{"compound": "SnF4(001)", "system": "ligand transfer F* + BCl3 → Cl* + BFCl2, which hands Cl to a top Sn atom (originally bonded to 6 F; already with 1 Cl in place of as many F), 1.65 nm² cell", "method": "r2SCAN+rVV10", "q_Bader(Sn, reacting atom) at the TS [e]": 2.55, "q_Bader(F, reacting atom) at the TS [e]": -0.83, "q_Bader(B, reacting atom) at the TS [e]": 2.20, "q_Bader(Cl, reacting atom) at the TS [e]": -0.54}
{"compound": "theta-Al₂O₃", "system": "Znᵢ diffusion, path: the lowest for long-range travel along one line, charge 0", "method": "HSE06 hybrid DFT", "remark": "not checked against measurements", "barrier height for migration [eV]": 0.47}
{"compound": "GaN", "system": "As substitutional on N paired with a Fe substitutional on Ga (As_{N}–Fe_{Ga}), charge +2, spin 5/2, about Cs symmetry, nucleus: Fe with 3 N at 1.91 Å and 1 As at 2.32 Å, part of the defect and with the most spin", "method": "HSE06 hybrid DFT", "remark": "transition-metal guests' couplings missed their lab check; a state with opposed spins is lower; not HSE06's ground state; the orbital term is left out, and may be large", "isotropic component of the ⁵⁷Fe A tensor [MHz]": -9.02, "axial component T of the ⁵⁷Fe hyperfine tensor (A∥ = a_iso + 2T) [MHz]": -2.30}
{"compound": "amorphous 2:1:3 indium-gallium-zinc oxide", "system": "O atom (bonded to 1 In, 2 Ga and 1 Zn; 3.34 Å from the defect) at interstitial H (charge -1; as H on metal; nearest metals Zn at 1.7 Å, In at 1.9 Å, Zn at 2.9 Å, Zn at 3.4 Å and Ga at 3.5 Å)", "method": "LAK on r2SCAN geometries", "remark": "such values missed their lab check; a learned potential made the glass; usually not the lowest form at this charge; includes a lasting rearrangement of the glass", "¹⁷O quadrupolar coupling constant C_Q [MHz]": 2.52}
{"compound": "an In vacancy near the interface of pseudomorphic In0.5Ga0.5As on InP(001)", "system": "3.7 Å into the InP from interface 1, at a site bonded to 4 P", "method": "TASK", "remark": "one site in one model; a metastable level in HSE06; the defect moves or rebonds away from this site; not converged with the cell's size; the same calculation in HSE06 missed its lab check", "defect transition level (0/-1) above EV of In₀.₅Ga₀.₅As [eV]": 0.70, "defect transition level (-1/-2) above EV of In₀.₅Ga₀.₅As [eV]": 0.04}
{"compound": "uncovered (0001) face of ruthenium", "system": "N atom (in C2H6N; bonded to 2 C, and to 2 Ru of the surface) of the adsorbed product of the step Ta(NMe2)5 → Ta(NMe2)4* + NMe2*, adsorption density 0.99 nm⁻²", "method": "RPBE ΔSCF on r2SCAN+rVV10 geometries", "remark": "not checked against measurements; the product may have lower forms", "core-level N 1s binding-energy shift (relative to N bonded to 2 C and Ta in gaseous Ta(NMe2)5, a mean over 5 such atoms, after adding the adsorbate-free surface's work function) [eV]": 0.66}
{"compound": "reaction Al(N(CH3)2)(C2H5)2* → Al(N(CH3)2)(C2H5)* + C2H5* on Al-terminated D023-ZrAl3(110)", "method": "RPBE//rev-vdW-DF2", "remark": "this method puts whole depositions too far uphill", "ΔEr (each adsorbed species calculated separately) [eV]": -0.43}
{"compound": "monoclinic HfO₂", "system": "In substitutional on Hf paired with a Ta substitutional on Hf (In_{Hf}–Ta_{Hf}), charge -1, spin 1/2, about C1 symmetry, nucleus: Ta with 7 O at 2.01 to 2.23 Å, part of the defect and with the most spin", "method": "HSE06 hybrid DFT", "remark": "transition-metal guests' couplings missed their lab check; much of the isotropic part may be the PAW potential's error; the PAW potential made test molecules' isotropic parts too large; the orbital term is left out, and may be large; the isotropic part lacks core polarization; in a test radical the isotropic part was over 25% off the all-electron value", "¹⁸¹Ta hyperfine matrix eigenvalue with the smallest absolute value [MHz]": -298, "principal ¹⁸¹Ta HFCC (second largest in magnitude) [MHz]": -505, "¹⁸¹Ta A-tensor principal component with the largest absolute value [MHz]": -567}